First-principles data

When copper segregated at the W(001)∥TiN(001) coincidence interface (lowest-energy interstitial site, 1 solute per 0.80 nm², 8:9 surface-cell coincidence, twist 45°, TiN strain -0.2% and -0.2%) is calculated with r2SCAN (remark: not checked against measurements; an idealized interface, with no sites tried inside the TiN), the ΔE_seg (bulk W substitutional reference, negative = exothermic segregation) is -2.46 eV.